DFT results

* YScAl2O6 [R3]: rSCAN (remark: doubtful: it includes the strain energy of another functional's geometry) mixing enthalpy with respect to R32 ScAlO$_3$ and R32 YAlO$_3$ -17.22 meV atom⁻¹